formula & symmetry & case & method & result \\
\hline
HfTi$_2$CN$_2$(110) slab & I4/mmm, No. 139 & 4.4 Å thick & PBE & average nearest-neighbor distance 2.102 Å; separation of the film's two opposite outermost atomic planes 2.297 Å; shortest interatomic distance d$_{min}$ 2.049 Å \\
SnTaZrSe$_6$ & - & 2D form & PBE & average nearest-neighbor distance 2.646 Å; separation of the outermost nuclei along the surface normal 3.258 Å; unit-cell parameter a 3.717 Å; cell length b 19.98 Å; mean bond length at the Se site for 3-fold coordination 2.700 Å \\
ordered Ge$_{0.5}$Si$_{0.5}$O$_2$(100) slab & Cmmm, No. 65 & 12.3 Å thick & PBE & average nearest-neighbor distance 1.782 Å; separation of the film's two opposite outermost atomic planes 11.86 Å; shortest interatomic distance d$_{min}$ 1.699 Å \\
SnMgLi$_2$Ge$_2$(11-20) slab & R3m, No. 160 & 6.8 Å thick & PBE & average nearest-neighbor distance 2.708 Å; separation of the film's two opposite outermost atomic planes 5.165 Å; shortest interatomic distance d$_{min}$ 2.641 Å \\
orthorhombic NiGe(100) slab & Pnma, No. 62 & 10.6 Å thick & PBEsol & average nearest-neighbor distance 2.342 Å; separation of the film's two opposite outermost atomic planes 9.811 Å; shortest interatomic distance d$_{min}$ 2.304 Å \\
Re$_2$Hf(10-10) slab & P6$_3$/mmc, No. 194 & 13.6 Å thick & PBEsol & average nearest-neighbor distance 2.685 Å; separation of the film's two opposite outermost atomic planes 11.87 Å; shortest interatomic distance d$_{min}$ 2.502 Å \\
Sc$_2$O$_3$(0001) slab & R-3c, No. 167 & 4.8 Å thick & r²SCAN & average nearest-neighbor distance 1.956 Å; separation of the film's two opposite outermost atomic planes 3.436 Å; shortest interatomic distance d$_{min}$ 1.918 Å \\
InScYN$_3$(11-20) slab & P3m1, No. 156 & 10.1 Å thick & PBE & average nearest-neighbor distance 2.184 Å; separation of the film's two opposite outermost atomic planes 8.594 Å; shortest interatomic distance d$_{min}$ 2.047 Å \\
matlockite PbFCl(100) slab & - & 10.2 Å thick & PBEsol & average nearest-neighbor distance 2.592 Å; separation of the film's two opposite outermost atomic planes 8.170 Å; shortest interatomic distance d$_{min}$ 2.293 Å \\
AlGaInP$_3$(010) slab & Cm, No. 8 & 5.9 Å thick & PBEsol & average nearest-neighbor distance 2.370 Å; separation of the film's two opposite outermost atomic planes 4.508 Å; shortest interatomic distance d$_{min}$ 2.312 Å \\
WTa(100) slab & Cmmm, No. 65 & 11.1 Å thick & LDA & average nearest-neighbor distance 2.674 Å; separation of the film's two opposite outermost atomic planes 9.426 Å; shortest interatomic distance d$_{min}$ 2.602 Å \\
Ge2Sb2Te5 & Cm & (010) surface, 9.0 Å film & PBEsol & average nearest-neighbor distance 2.809 Å; separation of the film's two opposite outermost atomic planes 6.578 Å; shortest interatomic distance d$_{min}$ 2.688 Å \\